a single W adatom on bare β-Mo2N(001)
functional: rev-vdW-DF2
remark: the adatom is metastable, as it's lower once it enters or rearranges the surface
minimum adatom–Mo distance in the ground-state adsorption geometry: 2.51 Å
height above the topmost atom of the clean surface at the most stable adsorption site: 1.12 Å
atoms-in-molecules (AIM) charge at the lowest-energy site: -0.14 e
adatom local spin magnetic moment, magnitude, by Hirshfeld analysis at the energetically most favorable site: 0.00 μB